Calculated properties

## ZrSnSe4, substitutional Sc on the Zr site (Sc_{Zr}) in a sheet, 1 in 4
r²SCAN results
calculated largest energy gap near the Fermi level: 0.802 eV
calculated highest occupied to lowest unoccupied eigenvalue gap: 0.000 eV

## SrGe2I6, neutral Ge-on-I antisite (Ge_{I}) (next to 1 Ge and 2 Sr) in a sheet, 27-atom cell
GGA-PBEsol results
EA: 4.72 eV

## NiAgCu4Al2 in R3m, neutral Al-on-Cu antisite (Al_{Cu}) (next to 3 Ag, 6 Al, 2 Cu and 3 Ni), 32-atom cell
r²SCAN results
N(E) within ~0.4 eV of EF: 0.295 states/eV per atom

## Au5Ag6Ga, (001)-oriented slab, about 12 Å thick ({110} on the underlying tetragonal axes), with Li for the outermost Ag
GGA-PBEsol results
E_vac − EF: 3.95 eV

## La4AlSn3 in Pmm2
GGA-PBEsol results
N(E) within ~0.4 eV of EF: 0.887 states/eV per atom

## Fe12Ga3Ge in Imm2
PET-OMat-S (machine-learned potential) results
polycrystalline shear modulus in the Voigt-Reuss-Hill approximation: 60.83 GPa
polycrystalline Young's modulus (Hill): 156.0 GPa
highest zone-center phonon frequency of the computed cell: 283.4 cm⁻¹
ΔH_mix relative to Fe3Ge (P63/mmc) and Fe3Ga (P63/mmc): -2.182 meV/atom
Poisson's ratio (Hill): 0.282
longitudinal acoustic velocity (polycrystalline average): 4.958 km s⁻¹

## ScNiAlN in P4/nmm
GGA-PBEsol results
mean atomic volume: 12.7 Å^3/atom

## CdZn4S4Se in I-4m2, substitutional Br on the Se site (Br_{Se}), 1 in 5
LDA results
calculated largest energy gap near the Fermi level: 1.312 eV
calculated highest occupied to lowest unoccupied eigenvalue gap: 0.000 eV

## Cu4ZnCdSn2S8 in C2
LDA results
remark: doubtful: the gap is so narrow that the bands may be crossed or inverted
calculated band-gap energy: 0.03 eV

## Pt5NiGe3 in Amm2, (010) facet, 11.5 Å film
r²SCAN+rVV10 results
calculated band-gap energy: 0.00 eV

## MgCd2SSe2 in Immm, neutral Mg vacancy (V_{Mg}), 30-atom cell
r²SCAN results
average nearest-neighbor outward relaxation at the defect site: 0.171 Å
largest displacement of a host atom: 0.270 Å

## ScV2 in I4/mmm, (110) surface, 9.0 Å film
GGA-PBEsol results
N(E) within ~0.2 eV of EF: 1.368 states/eV per atom

## KCN6O2 in P-1, (010) facet, 12.1 Å film
HSE06 results
EA: 2.86 eV

## CrNi9Cu2 in P4/mmm, neutral Cr-on-Ni antisite (Cr_{Ni}) (site 3 of 4), 48-atom cell
r²SCAN results
average nearest-neighbor outward relaxation at the defect site: 0.024 Å
largest displacement of a host atom: 0.028 Å

## ScMnRuSi2 in I-4m2
r²SCAN+rVV10 results
remark: doubtful: it includes the strain energy of another functional's geometry
formation energy from the elements: -0.77 eV atom⁻¹

## ScBiTe3 in R3m, sheet, 1 layer
HSE06+BSE results
binding energy of the first direct exciton: 0.299 eV
optical gap (lowest bright exciton): 1.573 eV

## TaGeTe4 in Cmc2_1, two-dimensional (2D) nanosheet, 1 layer
MS-PBEl results
E_vac − EF: 4.35 eV

## hafnium(IV) sulfide in R-3m, two-dimensional (2D) nanosheet, 1 layer
GW (G0W0 from HSE06) results
calculated Eg^dir: 3.989 eV

## Ru4NiSi5 in C2/m, (100) facet, 17.6 Å film
r²SCAN results
N(E) within ~0.2 eV of EF: 0.432 states/eV per atom

## ordered Zr2.5Ti2.5Ge3 in Amm2, neutral Ge-on-Ti antisite (Ge_{Ti}) (8-fold site), 32-atom cell
r²SCAN results
N(E) within ~0.4 eV of EF: 0.584 states/eV per atom

## 6R-tantalum disulphide in R3m, substitutional Ge on the S site (Ge_{S}) (site 3 of 4), 1 in 16
vdW-DF-C09 results
remark: doubtful: it includes the strain energy of another functional's geometry
substitution energy E_sub: 3.41 eV

## BaGeP2 in I-42d, neutral Ge-on-P antisite (Ge_{P}), 32-atom cell, from the pure elements
r²SCAN+SOC results
remark: doubtful: it includes the strain energy of another functional's geometry
ΔEf: 1.46 eV

## Y4SiAs2Se in I-4m2, (100) surface, 14.3 Å film
r²SCAN+D3(BJ) results
N(E) within ~0.2 eV of EF: 0.115 states/eV per atom

## CsNbCl6 in R-3m, W substituting for Nb, 1 in 4
SCAN+rVV10 results
net spin magnetic moment per cell: 0.997 μ_B
maximum local spin moment: 0.782 μ_B

## MnFe2Co, (11-20)-oriented slab, about 7 Å thick, with Re for the outermost Mn
GGA-PBEsol results
remark: doubtful
calculated band-gap energy: 0.00 eV

## Ba3Au2Ge4, (001)-oriented slab, about 9 Å thick (on the ordered crystal's own axes), with Sr for the outermost Ba
GGA-PBEsol results
E_vac − EF: 3.62 eV

## Sr6Au9Ag3Al11Cd in P2
r²SCAN results
N(E) within ~0.4 eV of EF: 0.445 states/eV per atom

## Pt4NiCu5 in C2/m, (100) facet, 13.0 Å film
GGA-PBEsol results
⟨dNN⟩: 2.533 Å
slab thickness d between the centres of the outermost atoms: 11.47 Å
shortest interatomic distance d_min: 2.493 Å

## CsRbLiSb in P2_1/m
r²SCAN results
calculated density: 3.479 g/cm3
⟨dNN⟩: 3.241 Å
unit-cell parameter a: 6.822 Å
b-axis lattice constant: 6.572 Å
cell parameter along the c axis: 7.649 Å
lattice angle β of the conventional cell: 104.9 °

## Mo2S2SeTe in C2/m, sheet, 1 layer
r²SCAN+rVV10 results
formation energy from the elements: -0.72 eV atom⁻¹

## Cr4Ni in Fmmm, (010) facet, 3.9 Å film
CHGNet 0.3.0 (machine-learned potential) results
E_surf: 2.33 J/m²

## Ag4Ge2S4TeSe in Cm
r²SCAN results
ΔH_mix relative to Ag2GeS2Se (Cmc21) and Ag2GeS2Te (Cmc21): 3.230 meV/atom